Compound; Case; Theory; Remark; Result
Ca and Nb co-doped wurtzite GaN (16.7% and 8.33% of cation sites, respectively); no applied stress, one quasirandom Ga36Ca8Nb4N48 supercell, lowest-energy route found for polarity inversion of 48 f.u., path unconstrained; HSE06 on r2SCAN+rVV10 geometries; -; calculated band gap (at the transition state) 2.46 eV
Mg/Zr co-substituted Al0.75Sc0.25N in the layered hexagonal phase, kept flat, with cation-site fractions of 2.08% and 2.08%, respectively; zero stress, one Al34Sc12ZrMgN48 special quasirandom structure (SQS); HSE06 on r2SCAN+rVV10 geometries; this method missed its lab check; calculated band gap (counting any defect levels) 3.05 eV
polar Pca2₁ phase of HfO2 with 6.25 cat.% Sc and 3.12 cat.% Mo; stress-free cell, one SQS of composition Hf29Sc2MoO64, uniform +P to -P reversal, polar ↔ spacer layers; HSE06 on r2SCAN+rVV10 geometries; another path to the same state is lower; calculated band gap (at the transition state) 3.58 eV
polar orthorhombic (Pca21) HfO2 with Sc on 6.25% of the cation sites and compensating vacancies on 1.56% of the O sites; (001) epitaxial film, biaxial strain of +1%, alloy modelled by one Hf30Sc2O63 SQS, spatially uniform switching where the spacer layers turn polar and the polar layers turn into spacers; HSE06 on r2SCAN+rVV10 geometries; -; calculated band gap (at the transition state) 5.15 eV
Zn/Zr co-substituted AlN in the layered hexagonal phase, kept flat, with cation-site fractions of 16.7% and 16.7%, respectively; lattice-matched in plane to wurtzite (0001), biaxially strained by +1%, one SQS supercell (Al32Zn8Zr8N48); DFT-LDA; the same calculation in HSE06 missed its lab check; calculated band gap (counting any defect levels) 0.53 eV
tetragonal P42/nmc Hf0.5Zr0.5O2 co-doped with La on 12.5% of cation sites and F on 6.25% of anion sites; zero stress, one Hf14Zr14La4O60F4 special quasirandom structure (SQS); HSE06 hybrid DFT; "not checked against measurements; the tetragonal cell is distorted, and is tetragonal only on average"; calculated band gap (counting any defect levels) 5.74 eV
antiparallel ZnBr2/PtSe2 heterobilayer (CdI2-type ZnBr2 on top) in AbC BaC stacking; stacking listed bottom to top, anions in uppercase, layers strained to a common in-plane lattice constant; HSE06 on r2SCAN+rVV10 geometries; not checked against measurements; calculated band gap 1.96 eV
bilayer of GaSe-type Ga2SeTe (Se-Ga-Ga-Te from the bottom) in AbbA BccB stacking; registry given bottom first, anions in caps; HSE06 on r2SCAN+rVV10 geometries; not checked against measurements; calculated band gap 1.73 eV
Al0.75Sc0.25N:Si with compensating cation vacancies, layered hexagonal with the layers fixed flat, cation-site fractions 6.25% Si and 2.08% vacant; lattice-matched in plane to wurtzite (0001), biaxially strained by -3%, one SQS supercell (Al32Sc12Si3N48); HSE06 on r2SCAN+rVV10 geometries; this method missed its lab check; calculated band gap (counting any defect levels) 3.29 eV
(Y, P) co-doped monoclinic Hf0.5Zr0.5O2 (P21/c) with 3.12% Y and 3.12% P on the cation sites; zero stress, one Hf15Zr15YPO64 special quasirandom structure (SQS); r2SCAN meta-GGA; not checked against measurements; calculated band gap (counting any defect levels) 4.30 eV
polar orthorhombic (Pca21) ZrO2 with Eu on 6.25% of the cation sites and compensating vacancies on 1.56% of the O sites; no applied stress, one quasirandom Zr30Eu2O63 supercell, lowest-energy route found for polarity inversion of 32 f.u., path unconstrained; HSE06 on r2SCAN+rVV10 geometries; 4f levels left out; calculated band gap (at the transition state) 5.44 eV
KTaO3 (perovskite, 8 f.u. cell, 4 Na in place of K); one quasi-random cell, stress-free, space group Pmm2; r2SCAN+rVV10; "not checked against measurements; functionals give different space groups"; calculated band gap 2.74 eV